Computed values

With r2SCAN+rVV10, we obtain for the band of the bend of OH bonded to Si (mixed with the Si-O stretch of OH bonded to Si; motion of the slab's own bonds; 2 modes per cell) at the reacting site before the step O-H* + SiMe3(NC4H8) → O-SiMe2(NC4H8)* + CH4 on α-cristobalite SiO2(101) with a single-silanol density of 4.9 nm⁻² (cell area 1.6 nm²) (remark: not checked against measurements) a surface-normal component of the infrared intensity per cell of 7.5 km/mol.